Computed values

In₆Se₃TeS₂ (space group Cm, No. 8) was studied in HSE (remark: doubtful: it includes the strain energy of another functional's geometry), where its energy of mixing from In2SeS and In2SeTe in the R3m structure equals -6.133 meV/atom.